DFT results

Calculations on a neutral In antisite on the Y site in Au1 In1 Y1 (P31m, No. 157) (27-site supercell, all Δμ = 0 relative to the elemental phases) with r²SCAN+SOC (remark: doubtful: it includes the strain energy of another functional's geometry) yield a formation energy E_f of 2.12 eV.